crystal; case; method; remark; result
polar orthorhombic (Pca21) Hf0.5Zr0.5O2 with Ce on 6.25% of the cation sites; (001) film at -2% biaxial strain, one quasi-random Hf15Zr15Ce2O64 cell, single domain, axis 1 the long one and 3 along the polarization as counted from fluorite; GGA-PBEsol; not checked against measurements; "elastic stiffness constant C11 429 GPa; elastic stiffness constant C22 388 GPa; elastic stiffness constant C33 403 GPa; elastic stiffness constant C23 150 GPa; elastic stiffness constant C13 143 GPa; elastic stiffness constant C12 194 GPa"
wurtzite Al0.67Sc0.33N with Y on 16.7% of the cation sites; (0001) film at -1% biaxial strain, one quasi-random Al24Sc16Y8N48 cell, single domain; r2SCAN+rVV10; not checked against measurements; "elastic stiffness constant C11 258 GPa; elastic stiffness constant C12 153 GPa; elastic stiffness constant C13 132 GPa; elastic stiffness constant C33 182 GPa; elastic stiffness constant C44 87 GPa"
wurtzite ZnO containing 58.3 at.% magnesium relative to total cations; zero stress, one Mg28Zn20O48 special quasirandom structure (SQS), single-domain; r²SCAN; not checked against measurements; "elastic stiffness constant C11 205 GPa; elastic stiffness constant C12 113 GPa; elastic stiffness constant C13 101 GPa; elastic stiffness constant C33 175 GPa; elastic stiffness constant C44 49 GPa"
wurtzite AlN with B on 16.7% of the cation sites, with the dopants filling adjacent basal planes in turn; stress-free, Al40B8N48 cell, single domain; HSE; not checked against measurements; "elastic stiffness constant C11 375 GPa; elastic stiffness constant C12 127 GPa; elastic stiffness constant C13 114 GPa; elastic stiffness constant C33 396 GPa; elastic stiffness constant C44 120 GPa"
polar Pca2₁ phase of HfO2 with 6.25 cat.% Gd and compensating vacancies on 1.56% of O sites; biaxially strained (0%) (111) film, one Hf30Gd2O63 special quasi-random supercell, monodomain state, direction 1 the long axis and direction 3 the polar axis, with P measured from fluorite; r2SCAN+rVV10; not checked against measurements; "elastic stiffness constant C11 384 GPa; elastic stiffness constant C22 393 GPa; elastic stiffness constant C33 388 GPa; elastic stiffness constant C23 129 GPa; elastic stiffness constant C13 117 GPa; elastic stiffness constant C12 151 GPa"
wurtzite Al0.75Sc0.25N containing 8.33 at.% lanthanum relative to total cations; zero stress, one Al32Sc12La4N48 special quasirandom structure (SQS), single-domain; HSE; not checked against measurements; "elastic stiffness constant C11 273 GPa; elastic stiffness constant C12 139 GPa; elastic stiffness constant C13 118 GPa; elastic stiffness constant C33 230 GPa; elastic stiffness constant C44 85 GPa"
polar orthorhombic (Pca21) Hf0.5Zr0.5O2 with In on 12.5% of the cation sites and Ta on 12.5% of the cation sites; cell and ions relaxed to zero stress, single Hf12Zr12In4Ta4O64 SQS cell, single-domain state, 1 along the long axis, 3 along P measured from the fluorite phase; r2SCAN+rVV10; not checked against measurements; "elastic stiffness constant C11 340 GPa; elastic stiffness constant C22 386 GPa; elastic stiffness constant C33 372 GPa; elastic stiffness constant C23 127 GPa; elastic stiffness constant C13 95 GPa; elastic stiffness constant C12 135 GPa"
polar Pca2₁ phase of ZrO2 with 6.25 cat.% Y and compensating vacancies on 1.56% of O sites; biaxially strained (+1%) (111) film, one Zr30Y2O63 special quasi-random supercell, monodomain state, direction 1 the long axis and direction 3 the polar axis, with P measured from fluorite; LDA; not checked against measurements; "elastic stiffness constant C11 357 GPa; elastic stiffness constant C22 378 GPa; elastic stiffness constant C33 371 GPa; elastic stiffness constant C23 128 GPa; elastic stiffness constant C13 118 GPa; elastic stiffness constant C12 148 GPa"
Sc-doped wurtzite AlN (50% of cations replaced), dopants in full columns along [0001]; fully relaxed Al24Sc24N48 supercell, single-domain; r²SCAN; -; "elastic stiffness constant C11 287 GPa; elastic stiffness constant C12 157 GPa; elastic stiffness constant C13 136 GPa; elastic stiffness constant C33 145 GPa; elastic stiffness constant C44 108 GPa"
polar Pca2₁ phase of HfO2 with 3.12 cat.% Be and compensating vacancies on 1.56% of O sites; biaxially strained (0%) (111) film, one Hf31BeO63 special quasi-random supercell, monodomain state, direction 1 the long axis and direction 3 the polar axis, with P measured from fluorite; r²SCAN; not checked against measurements; "elastic stiffness constant C11 354 GPa; elastic stiffness constant C22 388 GPa; elastic stiffness constant C33 377 GPa; elastic stiffness constant C23 122 GPa; elastic stiffness constant C13 103 GPa; elastic stiffness constant C12 137 GPa"
polar orthorhombic ZrO2 (space group 29) with a cation-site Ti fraction of 9.38%; cell and ions relaxed to zero stress, single Zr29Ti3O64 SQS cell, single-domain state, 1 along the long axis, 3 along P measured from the fluorite phase; r2SCAN+rVV10; not checked against measurements; "elastic stiffness constant C11 271 GPa; elastic stiffness constant C22 360 GPa; elastic stiffness constant C33 354 GPa; elastic stiffness constant C23 104 GPa; elastic stiffness constant C13 59 GPa; elastic stiffness constant C12 91 GPa"
polar orthorhombic (Pca21) HfO2; (111) film, -1% biaxial strain, single domain, axis 1 = long axis, axis 3 ∥ P (fluorite reference); GGA-PBEsol; not checked against measurements; "elastic stiffness constant C11 421 GPa; elastic stiffness constant C22 408 GPa; elastic stiffness constant C33 393 GPa; elastic stiffness constant C23 138 GPa; elastic stiffness constant C13 132 GPa; elastic stiffness constant C12 170 GPa"